DFT results

PBEsol+D3 gives Mg5Se2STe2 (space group Cm) (remark: doubtful: it includes the strain energy of another functional's geometry) a Mg5Se3Te2–Mg5S3Te2 mixing energy (Imm2 endmembers as reference) of 1.267 meV atom⁻¹.